First-principles data

Cd6MgMnS4Se4 in P2/m / PBEsol / density of states within about 0.4 eV of the Fermi level: 0.126 states/eV per atom / spin polarisation near the Fermi level: 59.55 % / largest spin moment on one atom: 4.129 μB / energy of mixing from Cd3MnS2Se2 and Cd3MgS2Se2 in the R-3m structure: -1.754 meV/atom
yttrium scandium zirconium antimonide YSc2ZrSb2 in I4mm, neutral Zr vacancy (V_{Zr}), simulation box of 30 atoms / HSE06 / density of states within about 0.4 eV of the Fermi level: 0.697 states/eV per atom